First-principles data

| crystal | case | functional | remark | shortest edge of the pseudocubic cell [Å] | middle edge of the pseudocubic cell [Å] | longest edge of the pseudocubic cell [Å] |
|---|---|---|---|---|---|---|
| m-phase HfO2 (P21/c) containing calcium at 6.25% and molybdenum at 6.25% of all cations | fully relaxed, single Hf28Ca2Mo2O64 SQS | DFT-PBEsol | not checked against measurements | 5.102 | 5.185 | 5.269 |
| monoclinic (P21/c) HfO2 with Al on 12.5% of the cation sites and compensating vacancies on 3.12% of the O sites | clamped to the polar phase's (001) plane at -2% biaxial strain, in its own lowest orientation, one quasi-random Hf28Al4O62 cell | r²SCAN+rVV10 | not checked against measurements | 4.874 | 5.143 | 5.247 |
| tetragonal (P42/nmc) HfO2:Ni with Ni at a cation-site fraction of 9.38% and compensating V_O at an O-site fraction of 4.69% | fully relaxed, single Hf29Ni3O61 SQS | r²SCAN+rVV10 | not checked against measurements; the tetragonal cell is distorted, and is tetragonal only on average | 5.059 | 5.061 | 5.067 |
| t-HfO2 (P42/nmc) | epitaxial constraint: polar phase (011), biaxial strain -1%, orientation chosen by lowest energy for this phase | DFT (LDA) | not checked against measurements; the tetragonal cell is distorted, and is tetragonal only on average | 5.052 | 5.053 | 5.131 |
| tetragonal (P42/nmc) HfO2:Y with Y at a cation-site fraction of 6.25% and compensating V_O at an O-site fraction of 1.56% | coherent with the (111) plane of the polar phase at +1% biaxial strain, in its own most stable orientation, one SQS supercell (Hf30Y2O63) | DFT (LDA) | not checked against measurements; the tetragonal cell is distorted, and is tetragonal only on average | 5.040 | 5.049 | 5.112 |
| tetragonal (P42/nmc) ZrO2 with Ga on 12.5% of the cation sites and compensating vacancies on 3.12% of the O sites | clamped to the polar phase's (111) plane at -2% biaxial strain, in its own lowest orientation, one quasi-random Zr28Ga4O62 cell | DFT-PBEsol | not checked against measurements; the tetragonal cell is distorted, and is tetragonal only on average | 5.046 | 5.084 | 5.138 |
| tetragonal (P42/nmc) Hf0.5Zr0.5O2 with S on 6.25% of the anion sites | fully relaxed, single Hf16Zr16O60S4 SQS | DFT (LDA) | not checked against measurements; the tetragonal cell is distorted, and is tetragonal only on average | 5.100 | 5.117 | 5.197 |
| tetragonal P42/nmc phase of Hf0.5Zr0.5O2 with Ge on 3.12% of the cation sublattice and charge-uncompensated vacancies on 3.12% of the O sublattice | fully relaxed, single Zr16Hf15GeO62 SQS | r²SCAN+rVV10 | not checked against measurements | 5.063 | 5.066 | 5.189 |
| t-ZrO2 (P42/nmc) | epitaxial constraint: polar phase (011), biaxial strain +2%, orientation chosen by lowest energy for this phase | r²SCAN+rVV10 | not checked against measurements | 5.083 | 5.084 | 5.376 |
| monoclinic ZrO2 (P21/c) alloyed with Si at 6.25% of the metal sites | coherent with the (111) plane of the polar phase at -2% biaxial strain, in its own most stable orientation, one SQS supercell (Zr30Si2O64) | DFT-PBEsol | not checked against measurements; the monoclinic phase is strongly distorted | 5.036 | 5.162 | 5.349 |
| Nd-doped monoclinic ZrO2 (P21/c) with Nd on 6.25% of cation sites and charge-compensating vacancies on 1.56% of O sites | coherent with the (111) plane of the polar phase at 0% biaxial strain, in its own most stable orientation, one SQS supercell (Zr30Nd2O63) | DFT-r2SCAN | not checked against measurements | 4.981 | 5.124 | 5.324 |
| antipolar o-Hf0.5Zr0.5O2 (Pbca) with Ge substituted at 9.38% of the cation sites | fully relaxed, single Zr15Hf14Ge3O64 SQS | r²SCAN+rVV10 | not checked against measurements | 4.991 | 5.056 | 5.207 |
| monoclinic (P21/c) ZrO2 with Ta on 12.5% of the cation sites and compensating vacancies on 3.12% of the cation sites | stress-free, one quasi-random Zr27Ta4O64 cell | DFT-PBEsol | not checked against measurements | 5.108 | 5.195 | 5.269 |
| orthorhombic antipolar HfO2 (space group No. 61, Pbca) containing uncompensated oxygen vacancies on 1.56% of the O sublattice | pseudomorphic to the polar phase's (001) plane biaxially strained by -2%, adopting its own minimum-energy orientation, Hf32O63 cell | DFT-r2SCAN | not checked against measurements | 4.929 | 5.140 | 5.233 |
| antipolar o-Hf0.5Zr0.5O2 (Pbca) with C substituted at 3.12% of the cation sites | fully relaxed, single Zr16Hf15CO64 SQS | DFT-PBEsol | not checked against measurements | 5.017 | 5.065 | 5.231 |
| Pca2₁ ZrO2 with 6.25% Ce on the cation sites | coherent with the (001) plane of the polar phase at -3% biaxial strain, in its own most stable orientation, one SQS supercell (Zr30Ce2O64) | r²SCAN+rVV10 | not checked against measurements | 4.935 | 5.130 | 5.349 |